Computed values

Q: What does r2SCAN shifted to the HSE06 gap give for CuLaCsO₃ (C2/m)?
A: The Abbe number Vd is 9.0.

Q: What does r2SCAN+U give for KEuAsO4 (P21/m)?
A: The Curie temperature is 2.4 K, the mean-field ordering temperature is 5.8 K, the ΘCW is 5.8 K, the magnon bandwidth is 0.74 meV, the spin-wave exchange stiffness D is 0.44 meV Å² and the micromagnetic exchange constant is 0.01 pJ/m.

Q: What does r2SCAN+rVV10 give for Ba7LaRh3 (R3m)?
A: The La local moment is 0.01 μ_B and the Rh local moment is -0.01 μ_B.

Q: What does DFT-r2SCAN give for PtVGe (P2₁/m)?
A: The principal component of the electric field gradient at the platinum site is -18.5 ×10²¹ V/m² and the quadrupole asymmetry parameter for platinum is 0.52.

Task: estimate the DFT-r2SCAN result for Rh₇Yb₄As₆ (Im3̄m).
Answer: size of the spin moment per ytterbium atom with spin-orbit interaction included 0.29 μ_B and net spin moment with SOC 1.17 μB per formula unit

Q: What does r2SCAN with HSE06 band edges give for Ge on N's site in γ-Ge3N4 (Fd-3m) (in equilibrium with the phases into which the crystal would decompose)?
A: The formation energy in the +3 charge state with the Fermi level at the valence band maximum is 0.96 eV.

Q: What does DFT-r2SCAN give for La2MnIr2 (Immm)?
A: The elastic anisotropy (universal index) is 1.2.

Q: What does DFT-r2SCAN give for PtRhRuNi (I4̄m2)?
A: The unsigned quadrupole coupling constant (QCC) of Ru is 6.81 MHz, the highest pure quadrupole resonance frequency of ruthenium is 2.04 MHz, the principal component of the electric field gradient at the platinum site is 1.99 ×10²¹ V/m² and the quadrupole asymmetry parameter for platinum is 0.07.

Q: What does DFT-r2SCAN give for pyrochlore Ir₂La₂O₇?
A: The unsigned quadrupole coupling constant (QCC) of Ir is 238 MHz and the highest pure quadrupole resonance frequency of iridium is 119 MHz.

Task: estimate the DFT-HSE06 result for interstitial H in Cu2CdGeSe2S2 (C2) (remark: further charges may be stable).
Answer: (-/+) thermodynamic transition level above the valence band edge 1.11 eV and (-/+) thermodynamic transition level below the conduction band edge 0.09 eV

Q: What does DFT-r2SCAN give for SrHf₄As₆O₂₄ (R3̄) (at 300 K)?
A: The lattice thermal conductivity (κl) along [100] is 0.98 W/mK, the lattice thermal conductivity κl in the b direction is 0.98 W/mK and the phonon thermal conductivity parallel to c is 0.99 W/mK.

Task: estimate the DFT-r2SCAN result for Co₈YLaB₂ (P6/mmm).
Answer: La local moment -0.20 μ_B, Y local moment -0.22 μ_B and B local moment -0.08 μ_B

Q: What does r2SCAN with spin–orbit coupling give for IrMn₂Ge (P4/mmm)?
A: The manganese orbital moment m_orb for S ∥ c is 0.032 μ_B, the germanium orbital moment m_orb for S ∥ c is 0.006 μ_B, the m_orb(Mn) for M ∥ a is 0.048 μ_B and the m_orb(Ge) for M ∥ a is 0.006 μ_B.

Q: What does r2SCAN with HSE06 band edges give for a substitutional Sn impurity at the Si site (Sn_Si) in alpha-quartz silicon(IV) oxide (in the growth that favours it most)?
A: The formation energy in the +1 charge state with the Fermi level at the valence band maximum is 0.73 eV.

Task: estimate the r2SCAN with HSE06 band edges result for a substitutional Mn impurity at the Si site (Mn_Si) in BaSiP₂O₈ (C2/m) (in the growth that favours it most).
Answer: formation energy in the 0 charge state with the Fermi level at the valence band maximum 0.24 eV

Q: What does r2SCAN+rVV10 give for a film of cubic MgPd(100) on cubic In₂O₃(100) (remark: this method failed a lab check: work of separation)?
A: The work per unit area to separate the interface into two free surfaces is 2.64 J/m².